Calculated properties

H2O adsorbed on Ir(211) precovered with 1.6 acac per nm², 1.82 nm² cell, acac: acetylacetonate by rev-vdW-DF2 (remark: the layer rearranges into a lower form than its reference; the search may have missed a lower arrangement of the layer) => smallest bond length between O of the adsorbate and Ir of the surface 2.28 Å, intramolecular O–H bond length of the adsorbed species 0.99 Å
F⁻-induced Si-Ge bond rupture with NH4⁺ present in the Si(OH)3-GeH3 cluster model of SiGe in aqueous media, associative reaction path, 1 M etchant as a preformed complex, 3 added explicit waters by PBE0-D3(BJ)/SMD//B3LYP-D4 (remark: this method missed its lab check; the change with temperature is unreliable; ωB97M-V's barriers for Ge and SiGe are far above those from measured etch rates) => log10 of the per-bond transition state theory rate in s⁻¹ at 80 °C with 1 M preformed etchant complex 5.6
N at the coincidence interface of Mo(110) with two sheets of graphene, one solute in every 1.12 nm², 16:22 surface cells coincident, 6.2° twist, graphene lattice strained by -0.1% and -2.6% by r2SCAN+rVV10 (remark: not checked against measurements; an idealized interface, with no sites tried inside the graphene; may not be fully relaxed) => free-surface segregation energy from an interstitial site in bulk Mo (negative if bound) (solute on the graphene fracture surface) 3.57 eV
an extra Cr atom in amorphous Si3N4, charge +1, Fermi level at mid-gap, mean over cells' lowest sites by PBEsol on r2SCAN geometries (remark: not checked against measurements; a learned potential made the glass; the guest binds to a flaw of the glass in some cells; the glass settled further in some cells; this method may prefer other sites) => solution energy relative to bulk Cr 1.55 eV, solution energy relative to an isolated Cr atom -3.19 eV
BN (F-43m), interstitial Au by HSE06 (remark: a lower state may be missing; a further charge may be stable; the guest may have taken a host atom's site; this method missed its lab check) => upper limit of the stable charge-state range 2 e, minimum stable charge q_min -1 e
ZnO (P63mc), cleavage on the (0001) plane, wurtzite structure, cut between atomic planes 1.98 Å apart, with Zn outermost on one side and O on the other by r²SCAN (remark: may depend on the slab's thickness) => ideal work of separation (rigid, fully separated) 4.475 J/m2
an extra Y atom in amorphous TiSi, relaxed from the largest voids, mean over sites by r²SCAN (remark: not checked against measurements; a learned potential made the glass) => solution energy relative to bulk Y 0.03 eV
aqueous GaCl2(H2O)-PH2 + HCl reaction (Ga–P cleavage, GaP cluster model), via initial addition of the incoming ligand to the metal, 1 M etchant as a preformed complex, 3 added explicit waters by r2SCAN-D4/SMD//B3LYP-D4 (remark: this method missed its lab check; includes the metal's uptake of water; the metal may hold too few waters) => relative free energy of intermediate 1 from the separated reactants, bond intact and no new group except water on the metal, 25 °C -9.4 kJ mol⁻¹